DFT results

orthorhombic AgSbSe in Pnma, No. 62, -1.6% uniaxial strain along [001] / DFT-PBEsol / atomic volume 28.4 Å³/atom